DFT results

AgAsO3 [R-3], (11-23) surface by r²SCAN -> ionization energy 6.5 eV
HfV$_2$O$_6$ [P4$_2$/mnm, No. 136] by derived from the RPA on the spins' coupling (on r2SCAN+U's orbitals) -> lead of the best antiparallel order over parallel spins by the RPA -6 meV per magnetic atom